DFT results

Formula  System  Functional  Remark  Result
otherwise H-covered Si(110)  band of the Si-H stretch of SiH bonded to three Si (one mode per cell) at the reacting site before the step SiH2Cl* → SiH* + HCl(g) (at two bonded surface atoms (Ge-SiH2Cl and Ge-H)), 1.3 nm² cell  r2SCAN+rVV10  not checked against measurements; this method's intensities are noisy on Si and Ge, and weak ones by twofold or more  IIR per cell (E ⊥ surface) 11 km/mol
sphalerite-structure GaN:In (4.17 at.% of cations)  fully relaxed Ga46In2N48 supercell, one special quasi-random structure  r2SCAN+rVV10  not checked against measurements  a-axis length 4.509 Å
m-HfO2 (-111) slab in vacuum (P21/c, 5 cation layers)  2 N substituted for 3 O, 1× per 44 Å² surface cell on each side  r2SCAN+rVV10  not checked against measurements; the k-mesh can miss a band edge  mean IE of the two faces 5.90 eV; mean of the top- and bottom-surface EAs 2.38 eV; computed energy gap (counting any surface states) 3.52 eV
a-Al2O3 surface terminated by OH (7.2 nm⁻²), with Ru(PhEt)(Et-chd) anchored through Ru to the O of a surface O-H group whose H has moved to the Et-chd ligand  reaction Ru(PhEt)(Et-chd·H)* + H2 → Ru(Et-chd·H)(H2)* + PhEt (with further changes of bonds), A = 1.11 nm² per cell  rev-vdW-DF2//r2SCAN+rVV10  not checked against measurements; one patch of a glass that a learned potential made; other bonds change too; the slab has a lower form  net reaction energy with reactants and products at infinite separation 0.11 eV
C15 Rh2La  r2SCAN lattice parameters and atomic positions  r2SCAN + SOC  -  areal ballistic conductance for transport normal to the (001) plane 0.431 ×10¹⁵ S/m²; areal ballistic conductance for transport normal to the (110) plane 0.407 ×10¹⁵ S/m²; areal ballistic conductance for transport normal to the (111) plane 0.403 ×10¹⁵ S/m²
reaction H3PO4 + SiF(OH)3 → HF + Si(OH)3(OP(O)(OH)2) in water  in pure water, 1 M undissociated molecules, continuum solvation only  DLPNO-CCSD(T)/CBS//B3LYP-D4 plus ωB97M-V/SMD solvation  checked against only a few measurements; the continuum hydrates HF too weakly  ΔrG(25 °C) 40.9 kJ mol⁻¹
bare W(110) slab  reaction HfCp2Me2 → Hf(C5H5)2Me* + Me* (HfCp2Me2 = bis(cyclopentadienyl)dimethylhafnium) at a full inhibitor layer of butanal (bound by butanal → C4H7O* + ½ H2; 4.0 per nm²), 1.48 nm² surface unit cell, gas-phase pressure of 10 Pa  transition-state theory on rev-vdW-DF2//r2SCAN+rVV10  not checked against measurements; a product has no bond to the surface, and might desorb; from a constrained structure, not a true saddle; other bonds change too; the inhibitors move aside, over an unknown barrier; the top may be a constrained point on the way into the layer; with estimated vibrations  log10(net TOF / s⁻¹) at 150 °C, without competing reactions -1.7; log10(net TOF / s⁻¹) at 250 °C, without competing reactions -1.8; log10(net TOF / s⁻¹) at 350 °C, without competing reactions -2.6
vacant O site near the boundary between non-crystalline SiO2 and non-crystalline InGaZnO4  distance to interface 1 = 1.3 Å, in a-InGaZnO4, nearest neighbors 1 × Ga, 2 × In  HSE  one site in one model; a metastable level; the glass itself may hold the carrier; not converged with the cell's size; this method missed its lab check  thermodynamic charge-state transition energy (+1/0) measured from the valence band top of amorphous InGaZnO4 2.14 eV; depth of the (+1/0) defect level below the conduction band edge of amorphous InGaZnO4 0.48 eV; thermodynamic charge-state transition energy (+1/0) measured from the valence band top of amorphous SiO2 2.52 eV; depth of the (+1/0) defect level below the conduction band edge of amorphous SiO2 4.96 eV
Si–N bond cleavage in Si(OH)3-NHSiH3 (a silicon nitride cluster model) by HF2⁻ with NH4⁺ in aqueous solution  with 3 extra water molecules treated explicitly, 1 mol L⁻¹ preassembled etchant, via an associative pathway  ωB97M-V/C-PCM//B3LYP-D4  this method missed its lab check; in ωB97M-V/SMD it lies below a neighboring minimum, so is no barrier from that side  G_rel of the 3rd TS (Si-N bond-breaking step, T = 25 °C, zero at isolated reactants) -4.4 kJ mol⁻¹
atomic N adsorbed on Ir(111), with a quarter layer of O in fcc hollows (2×2)  coverage 0.98 per nm²  r2SCAN+rVV10  -  shortest bond from adsorbate N to surface Ir 1.92 Å
clean Si(001)-(2×1) capped with a single atomic layer of As  reaction Sb (adatom) + As (top layer) → Sb (top layer) + As (adatom) (an adatom's exchange into the top layer), A = 2.36 nm² per surface cell  transition-state theory on HSE06-D3(BJ)//r2SCAN+rVV10  not checked against measurements; a lower path may exist; its electronic state is in doubt  base-10 logarithm of the barrier-crossing rate constant in s⁻¹ at 400 °C 0.9; base-10 logarithm of the barrier-crossing rate constant in s⁻¹ at 600 °C 3.7; base-10 logarithm of the barrier-crossing rate constant in s⁻¹ at 800 °C 5.4; base-10 logarithm of the barrier-crossing rate constant in s⁻¹ at 1000 °C 6.6
wurtzite-type AlN with calcium substituted on 16.7% and hafnium on 16.7% of the cation sites  cell relaxed to zero stress, single Al32Ca8Hf8N48 SQS, lowest-energy polarization inversion path found with no imposed uniformity, 48 f.u.  r2SCAN+rVV10  -  transition-state volume per cation 24.53 Å^3; axial ratio c/a of the saddle-point configuration 1.574; computed energy gap (at the transition state) 2.08 eV